a-InZnO (In:Zn = 1:3), In atom (bonded to 6 O; 3.95 Å from the defect) at interstitial H (charge -1; as H on metal; nearest metals Zn at 1.6 Å, Zn at 1.7 Å, Zn at 2.0 Å, Zn at 2.6 Å and Zn at 3.4 Å) by HSE06 on r2SCAN geometries (remark: such values missed their lab check, which had only other elements; a learned potential made the glass; usually not the lowest form at this charge) -> C_Q(¹¹⁵In) -171 MHz
amorphous In-Ga-Zn-O (In:Ga:Zn = 5:1:6), In atom (bonded to 5 O at 2.10 to 2.22 Å), defect-free, melt-quenched sample 7 by LAK on r2SCAN geometries (remark: such values missed their lab check, which had only other elements; a learned potential made the glass) -> C_Q(¹¹⁵In) 157 MHz
amorphous In-Ga-Zn-O (In:Ga:Zn = 2:1:3), In atom (bonded to 6 O; 3.24 Å from the defect) at interstitial H (charge +1; as a hydroxyl; nearest metals Zn at 2.5 Å, Zn at 2.5 Å, Zn at 2.6 Å, In at 2.7 Å and In at 3.2 Å) by r2SCAN (remark: such values missed their lab check, which had only other elements; a learned potential made the glass; includes a lasting rearrangement of the glass) -> C_Q(¹¹⁵In) 195 MHz, η_Q 0.28
amorphous In-Zn oxide (In:Zn = 2:1), In atom (bonded to 5 O at 2.09 to 2.18 Å), defect-free, quenched sample 5 by LAK on r2SCAN geometries (remark: such values missed their lab check, which had only other elements; a learned potential made the glass) -> C_Q(¹¹⁵In) 154 MHz
amorphous In-Ga-Zn-O (In:Ga:Zn = 3:2:1), In atom (with a share of the trapped electrons; neighbours O at 2.11, 2.12, 2.21, 2.48 and 2.48 Å; nearest metal In at 3.02 Å; 4.49 Å from the defect) at an O vacancy holding one H (charge -1; as H on metal; the missing O was bonded to 2 In, 1 Ga and 1 Zn; nearest metals Zn at 1.8 Å, Ga at 2.0 Å, In at 2.2 Å, In at 2.6 Å and In at 3.3 Å) by HSE06 on r2SCAN geometries (remark: such values missed their lab check, which had only other elements; a learned potential made the glass; it may ionize in a larger cell; metals trap two of the electrons, and in HSE06 such forms are almost never as stable as charge +1; includes a lasting rearrangement of the glass; the sign means little, as η is near 1) -> C_Q(¹¹⁵In) -194 MHz, η_Q 0.95
amorphous In-Ga-Zn oxide (In:Ga:Zn = 1:4:1), In atom (bonded to 5 O; to 6 O without the defect; 3.90 Å from the defect) at an O vacancy holding one H (charge -1; as H on metal; the missing O was bonded to 1 In, 2 Ga and 1 Zn; nearest metals Ga at 1.7 Å, Zn at 2.1 Å, In at 2.3 Å, Ga at 2.6 Å and Ga at 3.4 Å) by r2SCAN (remark: such values missed their lab check, which had only other elements; a learned potential made the glass; metals trap two of the electrons, and in HSE06 such forms are almost never as stable as charge +1; includes a lasting rearrangement of the glass) -> C_Q(¹¹⁵In) -249 MHz, η_Q 0.67
amorphous In-Ga-Zn oxide (In:Ga:Zn = 10:1:1), In atom (bonded to 6 O; 3.92 Å from the defect) at interstitial H (charge -1; as H on metal; nearest metals Zn at 1.9 Å, Ga at 2.0 Å, In at 2.1 Å, In at 3.1 Å and In at 3.1 Å) by HSE06 on r2SCAN geometries (remark: such values missed their lab check, which had only other elements; a learned potential made the glass; usually not the lowest form at this charge) -> C_Q(¹¹⁵In) -160 MHz
amorphous In-Ga-Zn-O (In:Ga:Zn = 2:1:2), In atom (bonded to 6 O at 2.07 to 2.30 Å), defect-free, melt-quenched sample 7 by r2SCAN with semicore states (remark: such values missed their lab check, which had only other elements; a learned potential made the glass) -> C_Q(¹¹⁵In) -141 MHz
amorphous In-Ga-Zn-O (In:Ga:Zn = 4:1:1), In atom (bonded to 5 O; 3.34 Å from the defect) at interstitial H (charge +1; as a hydroxyl; nearest metals Ga at 2.7 Å, Ga at 2.7 Å, In at 2.8 Å, In at 2.8 Å and In at 3.0 Å) by HSE06 on r2SCAN geometries (remark: such values missed their lab check, which had only other elements; a learned potential made the glass) -> C_Q(¹¹⁵In) 293 MHz
amorphous In2O3, In atom (bonded to 6 O at 2.13 to 2.32 Å), defect-free, melt-quenched sample 6 by LAK on r2SCAN geometries (remark: such values missed their lab check, which had only other elements; a learned potential made the glass) -> C_Q(¹¹⁵In) 97 MHz
a-InZnO (In:Zn = 1:2), In atom (bonded to 5 O; 2.46 Å from the defect) at interstitial H (charge +1; as a hydroxyl; nearest metals Zn at 2.2 Å, In at 2.5 Å, In at 2.7 Å, Zn at 2.8 Å and Zn at 2.9 Å) by LAK on r2SCAN geometries (remark: such values missed their lab check, which had only other elements; a learned potential made the glass) -> C_Q(¹¹⁵In) -94 MHz
amorphous In-Ga oxide (In:Ga = 1:5), In atom (bonded to 5 O at 2.07 to 2.26 Å), defect-free, quenched sample 8 by LAK on r2SCAN geometries (remark: such values missed their lab check, which had only other elements; a learned potential made the glass) -> C_Q(¹¹⁵In) 194 MHz
amorphous In-Zn oxide (In:Zn = 5:1), In atom (bonded to 5 O; 3.02 Å from the defect) at interstitial H (charge +1; as a hydroxyl; nearest metals Zn at 2.5 Å, Zn at 2.5 Å, In at 2.7 Å, In at 2.7 Å and In at 2.8 Å) by r2SCAN (remark: such values missed their lab check, which had only other elements; a learned potential made the glass) -> C_Q(¹¹⁵In) -243 MHz, η_Q 0.56
a-InGaO (In:Ga = 3:1), In atom (bonded to 6 O; to 5 O without the defect; 3.18 Å from the defect) at interstitial H (charge -1; as H on metal; nearest metals In at 1.9 Å, In at 1.9 Å, In at 2.4 Å, In at 3.1 Å and In at 3.2 Å) by r2SCAN (remark: such values missed their lab check, which had only other elements; a learned potential made the glass; usually not the lowest form at this charge) -> C_Q(¹¹⁵In) -264 MHz, η_Q 0.49
amorphous InGaZnO4 (cooled at 3 K/ps), In atom (bonded to 6 O; to 5 O without the defect; 2.50 Å from the defect) at interstitial H (charge -1; as a hydroxyl; nearest metals Zn at 2.5 Å, In at 2.5 Å, Zn at 2.5 Å, In at 2.6 Å and Zn at 2.6 Å) by HSE06 on r2SCAN geometries (remark: such values missed their lab check, which had only other elements; a learned potential made the glass; it may ionize in a larger cell; metals trap two of the electrons, and in HSE06 such forms are almost never as stable as charge +1; includes a lasting rearrangement of the glass) -> C_Q(¹¹⁵In) -197 MHz
a-InGaO (In:Ga = 2:1), In atom (bonded to 6 O; 2.54 Å from the defect) at interstitial H (charge -1; as a hydroxyl; nearest metals In at 2.4 Å, In at 2.5 Å, In at 2.5 Å, In at 2.9 Å and Ga at 3.2 Å) by HSE06 on r2SCAN geometries (remark: such values missed their lab check, which had only other elements; a learned potential made the glass; it may ionize in a larger cell; metals trap two of the electrons, and in HSE06 such forms are almost never as stable as charge +1; includes a lasting rearrangement of the glass) -> C_Q(¹¹⁵In) -207 MHz
amorphous In-Ga-Zn-O (In:Ga:Zn = 3:1:2), In atom (bonded to 5 O and 1 H; to 6 O without the defect; 1.88 Å from the defect) at an O vacancy holding two H (charge 0; as two H on metals; the missing O was bonded to 1 In and 2 Zn; nearest metals Zn at 2.0 Å, In at 2.0 Å, Zn at 2.3 Å, In at 3.2 Å and Ga at 3.5 Å) by HSE06 on r2SCAN geometries (remark: such values missed their lab check, which had only other elements; a learned potential made the glass) -> C_Q(¹¹⁵In) -213 MHz
a-InGaO (In:Ga = 1:2), In atom (bonded to 6 O; 2.71 Å from the defect) at interstitial H (charge +1; as a hydroxyl; nearest metals Ga at 2.4 Å, In at 2.6 Å, In at 2.7 Å, In at 2.9 Å and Ga at 3.1 Å) by r2SCAN (remark: such values missed their lab check, which had only other elements; a learned potential made the glass) -> C_Q(¹¹⁵In) 211 MHz, η_Q 0.44
a-InGaO (In:Ga = 1:1), In atom (bonded to 5 O; 2.67 Å from the defect) at an O vacancy (charge +2; the missing O was bonded to 3 In; nearest metals In at 2.7 Å, In at 2.7 Å, Ga at 2.8 Å, In at 2.9 Å and In at 3.2 Å) by r2SCAN (remark: such values missed their lab check, which had only other elements; a learned potential made the glass) -> C_Q(¹¹⁵In) -196 MHz, η_Q 0.47
amorphous In-Ga-Zn oxide (In:Ga:Zn = 3:1:1), In atom (bonded to 5 O; 2.29 Å from the defect) at an O vacancy holding one H (charge +1; as H on metal; the missing O was bonded to 4 In; nearest metals In at 2.1 Å, In at 2.3 Å, In at 2.3 Å, In at 2.5 Å and In at 3.1 Å) by r2SCAN (remark: such values missed their lab check, which had only other elements; a learned potential made the glass) -> C_Q(¹¹⁵In) -297 MHz, η_Q 0.56
a-InZnO (In:Zn = 1:5), In atom (bonded to 5 O; 2.79 Å from the defect) at interstitial H (charge -1; as H on metal; nearest metals In at 1.8 Å, Zn at 2.7 Å, In at 2.8 Å, Zn at 2.9 Å and Zn at 2.9 Å) by HSE06 on r2SCAN geometries (remark: such values missed their lab check, which had only other elements; a learned potential made the glass; usually not the lowest form at this charge; includes a lasting rearrangement of the glass) -> C_Q(¹¹⁵In) -163 MHz
amorphous In-Ga-Zn-O (In:Ga:Zn = 5:1:3), In atom (bonded to 6 O; 3.72 Å from the defect) at an O vacancy (charge +2; the missing O was bonded to 3 In and 1 Zn; nearest metals Zn at 2.1 Å, In at 2.5 Å, In at 2.6 Å, In at 2.8 Å and Zn at 3.1 Å) by LAK on r2SCAN geometries (remark: such values missed their lab check, which had only other elements; a learned potential made the glass; includes a lasting rearrangement of the glass) -> C_Q(¹¹⁵In) -240 MHz
amorphous In-Ga-Zn oxide (In:Ga:Zn = 2:1:1), In atom (bonded to 5 O; 3.98 Å from the defect) at an O vacancy holding one H (charge -1; as H on metal; the missing O was bonded to 1 In, 2 Ga and 1 Zn; nearest metals Ga at 1.6 Å, Ga at 1.6 Å, Zn at 2.1 Å, In at 2.1 Å and In at 3.7 Å) by HSE06 on r2SCAN geometries (remark: such values missed their lab check, which had only other elements; a learned potential made the glass; it may ionize in a larger cell; metals trap two of the electrons, and in HSE06 such forms are almost never as stable as charge +1) -> C_Q(¹¹⁵In) 232 MHz
amorphous In-Ga-Zn-O (In:Ga:Zn = 2:3:1), In atom (bonded to 6 O; 3.89 Å from the defect) at interstitial H (charge -1; as H on metal; nearest metals Zn at 1.6 Å, Zn at 1.8 Å, In at 2.6 Å, Ga at 3.1 Å and Ga at 3.4 Å) by r2SCAN (remark: such values missed their lab check, which had only other elements; a learned potential made the glass; usually not the lowest form at this charge; includes a lasting rearrangement of the glass) -> C_Q(¹¹⁵In) -90 MHz, η_Q 0.76